Calculated properties

PBEsol gives the (010) surface of ordered Ta$_{0.5}$Nb$_{0.5}$B [Amm2] (thickness t = 8.2 Å) an electronic density of states near the Fermi level (within about 0.2 eV) of 0.596 states/eV per atom.
SCAN predicts that the neutral $\mathrm{Hf_{Ta}}$ defect in TaHfC$_2$ [P4/mmm] (32 atoms per supercell, pure elements as reference) (remark: doubtful: it includes the strain energy of another functional's geometry) has a formation energy E$_f$ of -1.16 eV.
LDA gives the $\mathrm{Ti_{Sc}}$ defect (site 3 of 4) in InSc$_4$YN$_6$ [Cm] (substituted fraction x = 1/8) a calculated maximum gap around the Fermi energy of 0.448 eV and a calculated electronic gap between occupied and empty levels of 0.000 eV.
MACE-MPA-0 (machine-learned potential) predicts that ordered Zn$_{0.25}$Cd$_{0.75}$S$_{0.75}$Se$_{0.25}$ [Amm2] has a K$_0$ of 51 GPa.
PBE predicts that a slab cut parallel to the (10$\bar{1}$0) plane of ordered Ta$_{0.5}$Nb$_{0.5}$C (thickness ~8 Å, Si replacing the outermost C atoms) has a work function φ of 4.95 eV.
PBEsol gives the (11$\bar{2}$0) surface of ordered Cd$_{0.5}$Zn$_{0.5}$Se [P3m1] (thickness t = 6.2 Å) an electron affinity (EA) of 3.92 eV.
PET-OMat-S (machine-learned potential) gives the (110) surface of MgO (thickness t = 6.0 Å) a γ$_{surf}$ of 2.10 J/m². In the lab, MgO (Fm-3m) shows a mean surface energy of 1.04 J/m² (powder, smoke particles, heat of solution).
rVV10 gives a 2D sheet of FeCdBr$_4$ [C2/m] (thickness 1 layer) a work function φ of 5.59 eV.
RPBE predicts that a slab cut parallel to the (11$\bar{2}$0) plane of ordered InP$_{0.5}$As$_{0.5}$ (roughly 10 Å in thickness, a {110} face of the cubic parent, outermost indium substituted with gallium) has a work function φ of 4.64 eV.
PBE gives cubic BP a lattice parameter along the a axis of 4.546 Å, a calculated density of 2.954 g/cm3, a mean nearest-neighbor separation of 1.969 Å and a mean P–neighbor distance (4 nearest neighbors) of 1.969 Å. Experimentally, BP (F-43m) has a = 4.538 Å and a density of 2.97 g/cm³ (cubic, theoretical density).
WC predicts that Y2AlInN4 [Pmm2] (remark: doubtful: the cell and its end members may not have kept one structure) has a ΔH$_{mix}$ relative to Y$_3$InN$_4$ (Pmmm) and Al$_3$InN$_4$ (Pmmm) of 91.21 meV/atom.
PBEsol predicts that the (100) surface of In2GaP3 [I-4m2] (4.0 Å film) has a γ$_{surf}$ of 0.60 J/m².